Simulation summary

Formula & Symmetry & System & Functional & Remark & Result \\
\hline
AsSc$_{2}$Te & R$\bar{3}$m & - & CHGNet 0.3.0 (machine-learned potential) & - & atomic volume 23 Å³/atom \\
C2N2Se & Cmce & at 4 GPa & r2SCAN+D3(BJ) & without LO-TO splitting & maximum zone-center phonon frequency (no LO-TO splitting) 2284 cm⁻¹ \\
CoNi$_{4}$Pt$_{5}$ & P4/mmm & - & r2SCAN+rVV10 & - & net spin moment 0.7 μB per atom \\
MnFePtPd & Imm2 & - & PBEsol+DMFT & - & largest paramagnetic-state d-shell local moment at long times 3.690 μB; maximum short-time (τ = 0) d-shell moment 3.829 μB \\
C$_{7}$H$_{8}$O$_{2}$Te & P$\bar{1}$ & uniaxially strained by +1.5% along [010] & HSE06+D3 & - & atomic volume 11 Å³/atom \\
AlIn$_{4}$P$_{4}$Sb & Imm2 & - & DFT-PBEsol & - & lowest q = 0 optical phonon frequency ν$_{opt}$ (minus sign if imaginary) 33.71 cm⁻¹ \\
V2SnPt2Se10 & Cm & - & BEEF-vdW & - & N(E) within ~0.4 eV of E$_{F}$ 0.435 states/eV per atom; spin polarisation near the Fermi level 50.28 %; maximum site-projected spin moment 1.491 μB \\
Ag$_{3}$LaSb$_{2}$ & P$\bar{3}$m1 & shear strain of +3.38% between the [1$\bar{1}$00] and [11$\bar{2}$0] directions & SevenNet-l3i5 (machine-learned potential) & - & E$_{strained}$ − E$_{unstrained}$ 1.080 meV per atom; shearing stress 0.427 GPa \\
Y4CoRhPd & P2/m & - & DFT-PBEsol & - & N(E) within ~0.4 eV of E$_{F}$ 0.599 states/eV per atom; G$_{VRH}$ 33.28 GPa; polycrystalline Young's modulus (Hill) 88.46 GPa; VRH Poisson's ratio 0.329; longitudinal sound speed in the polycrystalline material 4.367 km/s; polycrystalline transverse sound velocity 2.204 km/s \\
C10H8I2N2Pt & C2/c & at 6 GPa & optB88-vdW & doubtful & conduction-band effective mass 2.48 mₑ \\
Fe$_{4}$NbTi$_{6}$W & I4/mmm & - & SCAN & doubtful: it includes the strain energy of another functional's geometry & ΔH$_{f}$ -0.2 eV/atom \\
FePt2Mn & Pmmm & - & DFT-HSE06 & not the ground state; doubtful: it relaxed to a cell whose proportions differ from the given one's by over 8% & net spin moment 2.1 μB per atom \\
GeSi2O6 & C222 & +0.8% biaxial strain in the (001) plane & DFT-r2SCAN & - & E$_{strained}$ − E$_{unstrained}$ 0.544 meV per atom; mean in-plane stress σ$_{∥}$ (positive = tensile) 0.956 GPa \\
Al$_{5}$Ir$_{2}$Ti & I4/mmm & - & MACE-MPA-0 (machine-learned potential) & - & G$_{VRH}$ 84.83 GPa; polycrystalline Young's modulus (Hill) 212.1 GPa; elastic modulus C$_{11}$ 258.2 GPa; elastic modulus C$_{12}$ 89.36 GPa; elastic modulus C$_{13}$ 90.08 GPa; elastic modulus C$_{33}$ 221.1 GPa \\
O$_{6}$PbSn$_{2}$Sr & P4$_{2}$/mcm & - & DFT-HSE06 & - & computed VBM–CBM gap 3.0 eV \\
BiLi$_{2}$O$_{6}$Ta & R3 & - & WC & - & computed lowest direct band-gap energy E$_{dir}$ 1.845 eV \\
Sc$_{2}$Se$_{4}$Sn & R$\bar{3}$m & - & rev-vdW-DF2 & - & conduction-band effective mass 1.13 mₑ \\
CuNi$_{2}$Pb & Fm$\bar{3}$m & - & DFT-PBEsol & - & lowest q = 0 optical phonon frequency ν$_{opt}$ (minus sign if imaginary) 141.9 cm⁻¹ \\
Ni$_{4}$Pt$_{3}$Ru & Pmm2 & - & AM05 & - & computed VBM–CBM gap 0.0 eV \\
AlPd$_{2}$Pt$_{2}$ & I4/mmm & uniaxially strained by +3% along [100] & DFT-HSE06 & - & computed VBM–CBM gap 0.0 eV \\
Co$_{3}$FeY$_{2}$ & R$\bar{3}$m & - & MS2 & - & ΔH$_{f}$ -0.2 eV/atom \\
Pd2CuAl & P4/mmm & on the lattice of Pd2CuIn & DFT-r2SCAN & - & N(E) within ~0.2 eV of E$_{F}$ 0.210 states/eV per atom; average v$_{F}$ 5.764 10⁵ m/s \\
Co$_{2}$Ni$_{2}$Pt$_{3}$ & Cm & - & DFT-PBEsol & - & net spin moment 0.8 μB per atom \\
N$_{2}$Se$_{2}$Sr$_{5}$ & C2/m & pressurized to 2 GPa & DFT-r2SCAN & - & conduction-band effective mass 0.29 mₑ \\